First-principles data

Calculations on fluorite-type cobalt disilicide with DFT (LDA) (remark: without LO-TO splitting) yield a highest-frequency Γ mode without LO–TO splitting of 348 cm-1. Calculations on ordered CdSe0.5Te0.5 (R3m, no. 160) (+2.4% biaxial strain in the (0001) plane, other dimensions held) with DFT-PBE (remark: without LO-TO splitting) yield a highest-frequency Γ mode without LO–TO splitting of 155 cm-1. With PET-OMat-S (machine-learned potential), we obtain for scandium gallium nitride (Sc2GaN3) (I4/mmm, no. 139) (remark: without LO-TO splitting) a highest-frequency Γ mode without LO–TO splitting of 639 cm-1. With PET-OMAD-S (machine-learned potential), we obtain for ordered Zn0.5Hg0.5Te (R3m, no. 160) (+2% biaxial strain in the (0001) plane, other dimensions held) (remark: without LO-TO splitting) a highest-frequency Γ mode without LO–TO splitting of 167 cm-1.